GaN:Hf (P63mc, [Hf] = 2.7×10²¹ cm⁻³, 6.25% of Ga sites) (non-SOC calculation, ordered array of neutral impurities, host at its undoped r2SCAN lattice constants) was studied in HSE06 on r2SCAN geometries (remark: not checked against measurements), where its shift of the valence band edge on doping (aligned at the host's cores) equals -0.133 eV, its spectral weight kept by the valence band edge equals 83 %, its share of the valence band edge on Hf equals 0.5 %, its shift of the conduction band edge on doping (aligned at the host's cores) equals -0.287 eV, its spectral weight kept by the conduction band edge equals 97 % and its share of the conduction band edge on Hf equals 1.3 %.
SiF2N(CH3)2* on Si-terminated ZrSi2(021) (c < a < b) was studied in rev-vdW-DF2, where its shortest bond from adsorbate Si to surface Si equals 2.32 Å, its shortest bond from adsorbate Si to surface Zr equals 3.36 Å, its shortest bond from adsorbate F to surface Zr equals 2.57 Å, its C-N bond length within the adsorbate equals 1.46 Å, its N-Si bond length within the adsorbate equals 1.70 Å and its longest Si-F bond length within the adsorbate equals 1.65 Å.
Within transition-state theory on r2SCAN+rVV10, the reaction OH* + N2H4 → NHNH2* + H2O (surface group's replacement) on hydroxylated (0001) surface of hexagonal La2O3 with 10.0 OH groups per nm² (in-plane supercell area 1.20 nm²) (remark: not checked against measurements; the barrier may be largely the molecule's release from another site; the products lie above the transition state; the saddle may be that of another motion) is found to have a log10 of the rate of crossing the barrier in s⁻¹ (from the gas at 1 Torr, per free site, 100 °C) of -2.8, a log10 of the rate of crossing the barrier in s⁻¹ (from the gas at 1 Torr, per free site, 200 °C) of -2.0, a log10 of the rate of crossing the barrier in s⁻¹ (from the gas at 1 Torr, per free site, 300 °C) of -1.5, a log10 of the rate of crossing the barrier in s⁻¹ (from the gas at 1 Torr, per free site, 400 °C) of -1.1, a log10 of the rate constant of crossing the barrier in s⁻¹ (from the adsorbed state, 100 °C) of -2.1 and a log10 of the rate constant of crossing the barrier in s⁻¹ (from the adsorbed state, 200 °C) of 0.9.
Within r2SCAN+rVV10, the band of the bend of CH bonded to two C and Ru (the 2nd highest in wavenumber of 5 such; one mode per cell) at the reacting site before the step O-Ru(C5H5)* + H2O + H2O → O-Ru(OH)* + CpH + H2O (earlier: RuCp2 binds at O-H and loses Cp as CpH) on Q³ α-cristobalite SiO2(101) surface (4.9 SiOH nm⁻²) (1.6 nm² per periodic cell) (remark: such values missed their lab check in r2SCAN+rVV10) is found to have a harmonic wavenumber of 1257 cm-1 and a harmonic wavenumber with D in place of H of 986 cm-1.
interstitial chlorine in amorphous Ga2O3 (at a site where it rests at charge -1 as a chloride ion, with Cl bonded to Ga at 2.63 Å, Fermi level at the conduction band minimum, against ½Cl2) was studied in HSE06 (remark: a learned potential made the glass; not checked against measurements; one site in one model), where its formation energy (charge -1) equals -0.69 eV.
Within HSE06 ΔSCF, an added O atom (bonded to 1 O at 1.49 Å and 2 Al at 1.87 to 1.98 Å; 2.3 Å into the amorphous Al2O3 from the interface) at interstitial O (charge 0; 2.3 Å into the amorphous Al2O3 from the interface) in a stack of amorphous InGaZnO4 with an amorphous Al2O3 overlayer (remark: atoms' shifts narrowly missed their lab check; one small model of the interface; includes a wider rearrangement of the stack; atoms move off their sites) is found to have a core-level O 1s binding-energy shift (relative to the mean line inside the amorphous Al2O3 without the defect) of 2.63 eV.
The band of the Ru-O stretch of O bonded to Mo and Ru (the lower in wavenumber of 2 such; one mode per cell) at the reacting site before the step MoO2Cl* → MoO2* + Cl* (earlier: MoO2Cl2 dissociates at its bond to Cl) on bare Ru(0001) (1.0 nm² cell) was studied in r2SCAN+rVV10, where its mean length of the stretching bonds equals 2.086 Å and its Cartesian force constant between the bond's two atoms (along the bond) equals 6.5 eV/Å².
Within optB86b-vdW on r2SCAN geometries, interstitial Sn in Ni2Si in Pnma (remark: not checked against measurements; it pushes an atom of Si off its site) is found to have a solution energy (against bulk Sn) of 4.91 eV.
Within PBEsol, randomly placed Ag atoms on Cu sites in Cu in Fm-3m (12.0 per 100 lattice sites) is found to have a density of states at the Fermi level of 0.30 states/(eV atom).
The band of the symmetric Mo-C stretch of C bonded to Mo and O (one mode per cell) at the reacting site after the step Mo(CO)6 → Mo(CO)5* + CO* on bare tungsten (110) substrate (1.1 nm² per periodic cell) was studied in PBEsol (remark: such values missed their lab check in r2SCAN+rVV10; the product may have lower forms), where its harmonic wavenumber equals 423 cm-1.
the gas-phase reaction Mg(OtBu)2 + NH3 → Mg(NH2)(OtBu) + tBuOH was studied in PBE0-D3(BJ) (remark: not checked against measurements), where its reaction entropy at 298 K and 1 bar equals 46 J/(mol K).
Within transition-state theory on RPBE//r2SCAN+rVV10, the reaction N-H* + SnCl4 → N-SnCl3* + HCl (first ligand exchange) on NH2/NH-terminated β-Si3N4(0001) (6.0 and 6.0 nm⁻², respectively) (A_cell = 1.50 nm²) (remark: r2SCAN+rVV10 missed its lab check on barriers) is found to have a log10 of the rate of crossing the barrier in s⁻¹ (from the gas at 1 Torr, per free site, 100 °C) of -18.3, a log10 of the rate of crossing the barrier in s⁻¹ (from the gas at 1 Torr, per free site, 200 °C) of -14.4, a log10 of the rate of crossing the barrier in s⁻¹ (from the gas at 1 Torr, per free site, 300 °C) of -11.9 and a log10 of the rate of crossing the barrier in s⁻¹ (from the gas at 1 Torr, per free site, 400 °C) of -10.1.
Within RPBE//rev-vdW-DF2, the reaction Al(EtCp)(CH3)2* → Al(CH3)2* + (EtCp)* on Al-terminated NiAl(100) (remark: an adsorbate's ring lies on the surface, and has nearly left its metal; no saddle, as the path falls straight to the products; the top lies below the separated reactants or products) is found to have an energy of the proposed path's top above the adsorbed reactant of -0.03 eV.
Within r2SCAN ΔSCF on r2SCAN+rVV10 geometries, an N atom (in C12H30HfN3; bonded to 2 C and Hf; one of 3 alike) of reacted Hf(NEt2)4 (split into C12H30HfN3 (on O) and C4H10N (on Mo)) on Mo(110)-(2×1) with 0.5 ML of O in threefold hollow sites (0.55 nm⁻² coverage) (remark: not checked against measurements; other products may be lower) is found to have a core-level N 1s binding-energy shift (relative to N bonded to 2 C and Hf in gaseous Hf(NEt2)4, after adding the adsorbate-free surface's work function) of -0.02 eV, an initial-state part of the N 1s shift (relative to N bonded to 2 C and Hf in gaseous Hf(NEt2)4, after adding the adsorbate-free surface's work function) of 1.56 eV and a final-state (screening) part of the N 1s shift (relative to N bonded to 2 C and Hf in gaseous Hf(NEt2)4, after adding the adsorbate-free surface's work function) of -1.58 eV.
the product complex of the gas-phase silylation SnCl2 + SiHCl3 → Sn(SiCl3)Cl + HCl (singlet) was studied in ωB97X-D3(BJ), where its H-Cl distance (bond that the reaction forms) equals 1.30 Å and its H-Cl Mayer bond order (bond that the reaction forms) equals 0.90.
Os_Pd in a penta-PdSe2 single layer without substrate was studied in r2SCAN+rVV10 (remark: such values missed their lab check), where its transition level above valence band (+1/0) equals -0.26 eV, its transition level below conduction band (+1/0) equals 1.87 eV, its transition level relative to the vacuum level (+1/0) equals -5.87 eV, its transition level above valence band (0/-1) equals 1.25 eV, its transition level below conduction band (0/-1) equals 0.36 eV and its transition level relative to the vacuum level (0/-1) equals -4.37 eV.
the surface reaction Ir(cyclo[C(CH2)CHCHCHCH])_ads → Ir_ads + cyclo[C(CH2)CHCHCHCH]_ads on Ir(100) was studied in harmonic transition-state theory on r2SCAN+rVV10//rev-vdW-DF2 (remark: the same calculation in rev-vdW-DF2 missed its lab check on barriers; an adsorbate's ring lies on the surface, and has nearly left its metal), where its log10 of the forward rate constant in s⁻¹ (200 °C) equals -2.7, its log10 of the forward rate constant in s⁻¹ (300 °C) equals 0.1 and its log10 of the forward rate constant in s⁻¹ (400 °C) equals 2.1.
The band of the rock of CH3 bonded to Ga (mixed with the Ga-O stretch of OH bonded to Ga; the lower in wavenumber of 2 such; 2 modes per cell) at the reacting site before the step O-GaMe2* + H2O → O-GaMe(OH)* + CH4 (earlier: GaMe3 binds at O-H and loses Me as CH4) on OH-terminated amorphous InGaZnO4 (6.9 OH nm⁻²) (1.2 nm² per periodic cell) was studied in r2SCAN+rVV10 (remark: such values missed their lab check in r2SCAN+rVV10; one small patch, and a learned potential made the glass), where its harmonic wavenumber of the band's lowest mode equals 688 cm-1 and its harmonic wavenumber of the band's highest mode equals 696 cm-1.
Within rev-vdW-DF2 on r2SCAN+rVV10 geometries, one H2 molecule in Si4O5N2 in the amorphous state (at one cell's bottleneck, in a ring of 7 Si, 4 N and 3 O atoms, centred 2.22 Å from the nearest atom of the undisturbed glass, closest contact H to O 2.25 Å) (remark: not checked against measurements; a learned potential made the glass) is found to have a barrier to permeation (highest point of the easiest path through the glass, relative to the free gas) of 0.30 eV and a barrier to diffusion (highest point of the easiest path through the glass, relative to the lowest site) of 0.42 eV.
Within LAK on r2SCAN geometries, a Zn atom (bonded to 4 O; 1.70 Å from the defect) at an O vacancy (charge +2; the missing O was bonded to 4 Zn; nearest metals Zn at 1.7 Å, Zn at 2.4 Å, Zn at 2.7 Å, Zn at 2.9 Å and In at 3.1 Å) in amorphous In-Zn-O with In:Zn = 1:5 (remark: such values missed their lab check; a learned potential made the glass; includes a lasting rearrangement of the glass) is found to have a quadrupole coupling C_Q of ⁶⁷Zn of 42.6 MHz.
A pair made of a La-on-Hf substitution and a Ta-on-Hf substitution in polar orthorhombic hafnium oxide in Pca21 (charge -1, spin 1/2, about C1 symmetry, nucleus: O with 1 Ta at 2.13 Å and 3 Hf at 2.14 to 2.23 Å, 2.13 Å from the atom with the most spin) was studied in HSE06 (remark: the electron may be partly the host's own), where its isotropic ¹⁷O hyperfine coupling a equals -1.20 MHz, its axial ¹⁷O hyperfine coupling b (A∥ = a + 2b) equals -3.81 MHz, its quadrupole coupling eQVzz/h of ¹⁷O equals -1.41 MHz, its field-gradient asymmetry η equals 0.57, its net spin on the atom (in its Voronoi cell) equals 0.035 electrons and its net p spin on the atom (in its PAW sphere) equals 0.009 electrons.
Within r2SCAN, the 11 O atoms (those within 4 Å of the defect) at interstitial H (charge -1; as H on metal; nearest metals Ga at 1.6 Å, In at 2.3 Å, Ga at 3.0 Å, In at 3.1 Å and Ga at 3.2 Å) in amorphous In-Ga-O with In:Ga = 1:5 (remark: not checked against measurements; a learned potential made the glass; usually not the lowest form at this charge; without the cell's charged background, about 0.2 eV higher per unit of positive charge) is found to have a mean initial-state O 1s binding-energy shift (relative to the same atoms without the defect) of -0.09 eV.
the gas-phase dissociative ionization e⁻ + Cu(thd)2 → Cu(thd)⁺ + thd + 2 e⁻ (thd: 2,2,6,6-tetramethyl-3,5-heptanedionato) was studied in r2SCAN-D4//ωB97X-D3(BJ) (remark: not checked against measurements), where its thermochemical threshold energy at 0 K equals 10.62 eV.
bond cleavage in SiH3CH3* giving SiH2CH3* + H* on Si-terminated C54-TiSi2(111) after preadsorption of 15.4 F atoms nm⁻² (slab cell with a surface area of 1.36 nm²) was studied in optB88-vdW//rev-vdW-DF2 (remark: the same calculation in rev-vdW-DF2 missed its lab check on clean surfaces' barriers; the surface itself rearranges; the layer rearranges into a lower form than its reference; the layer has a lower arrangement that the search missed; counts from the reactant's rearranged layer; the top may be too high, as its layer is in a higher form than the reactant's; may include a further rebuilding of the surface), where its activation barrier from the adsorbed reactant equals 2.06 eV.
The reaction AlCl3(CH3CN)2* + 3 H* (on O) → Al vacancy holding 3 H + AlCl3(CH3CN)2(g) at a top Al atom (originally bonded to 3 O) on clean α-Al2O3(0001) (1.37 nm² slab cell) was studied in RPBE//r2SCAN+rVV10 (remark: not checked against measurements; a state may be metastable; crowded by its periodic images), where its desorption energy of the etch product equals 1.14 eV.
Within r2SCAN, a pair made of substitutional Ge and a C interstitial in diamond (carbon) (charge -1, Cs symmetry, local vibrational mode: the highest of 5 found about its light atoms, mainly a stretch of C-C) (remark: the defect has a further local mode, which wasn't calculated) is found to have a share of the mode's kinetic energy (on the defect's C) of 0.52, a share of the mode's kinetic energy (on a C 1.32 Å from the defect's C) of 0.42, a share of the mode's kinetic energy (on a C 1.38 Å from the defect's C) of 0.05 and an angle of the motion from a ⟨100⟩ direction (for the defect's C) of 26 degrees.
A pair made of a P-on-Si substitution and a C vacancy in 3C-silicon carbide (3C polytype, charge +2, spin 1/2, about C3v symmetry, nucleus: C with 4 Si at 1.84 to 1.91 Å, 4.87 Å from the atom with the most spin, mean of 3 alike) was studied in HSE06, where its principal ¹³C hyperfine value (smallest in size) equals 6.18 MHz, its principal ¹³C hyperfine value (middle in size) equals 6.19 MHz, its principal ¹³C hyperfine value (largest in size) equals 16.4 MHz and its core-polarization part of the isotropic ¹³C hyperfine coupling equals -3.40 MHz.
Within PBEsol, rock-salt MgO:Y with 4 Y substituting for Mg and 2 Mg vacancies, 16 formula units (lowest-energy config. found, stress = 0, SG C2, pseudocubic a ≤ b ≤ c, single domain, 0 K, const. strain) (remark: the same calculation in r2SCAN+rVV10 missed its lab check; r2SCAN+rVV10 misses the rise in permittivity seen in real (Be,Mg)O films) is found to have a lowest principal static permittivity of 11.5, a middle principal static permittivity of 27.7 and a highest principal static permittivity of 30.3.
Within one-shot HSE06 on r2SCAN+rVV10 orbitals and geometries, an unsupported (101) thin film of I41/amd anatase TiO2 with a thickness of 6 metal-atom layers (2x1 cell, bare film, La-doped at 1 Ti sites with 1 interstitial H, cell area 39 Å², dopants in the 2nd cation layer) (remark: not checked against measurements) is found to have a solution energy (taking up hexagonal La2O3 and H2O and giving off rutile TiO2) of 1.453 eV per La.
Within optB88-vdW//rev-vdW-DF2, CoCp(CO)2 adsorbed on Si-terminated CoSi2(111) precovered with 3.4 (Cp) per nm² (1.49 nm² cell) (remark: the same calculation in rev-vdW-DF2 missed its lab check on clean surfaces; the search may have missed a lower arrangement of the layer; it binds differently on the clean surface) is found to have a change in adsorption energy from the clean surface (positive if weaker) of 0.48 eV.
the gas-phase reaction Rh(CH2CHCH2)(CO)2 + CH3CH2OH → Rh(CH3CH2O)(CO)2 + CH3CHCH2 was studied in transition-state theory with Eckart tunneling on PW6B95-D3(BJ)//ωB97X-D3(BJ) (remark: the same calculation in ωB97M-V missed its lab check on rates), where its log10 of the rate constant in cm³ molecule⁻¹ s⁻¹ (100 °C, high-pressure limit) equals -23.9, its log10 of the rate constant in cm³ molecule⁻¹ s⁻¹ (200 °C, high-pressure limit) equals -22.1, its log10 of the rate constant in cm³ molecule⁻¹ s⁻¹ (300 °C, high-pressure limit) equals -20.9 and its log10 of the rate constant in cm³ molecule⁻¹ s⁻¹ (400 °C, high-pressure limit) equals -20.0.
Pt3Ge2 in Cmcm was studied in r2SCAN (remark: not checked against measurements; the lattice has imaginary phonons at 295 K in one or more functionals), where its share of the Fermi surface area (open sheets) equals 93 %, its share of the Fermi surface area (closed electron pockets) equals 5 % and its share of the Fermi surface area (closed hole pockets) equals 2 %.